DFT results

tetragonal K2MgS4Si (No. 125) by r2SCAN+rVV10 → volume 23.2 Å3/atom
TiRuCl7 (Pnn2) by r²SCAN (remark: the magnetic order is undecided) → largest atom-resolved magnetic moment 0.95 μB, saturation magnetic polarisation Js 0.05 T, energy of the lowest non-ferromagnetic order relative to the ferromagnetic state 0.0 meV per magnetic atom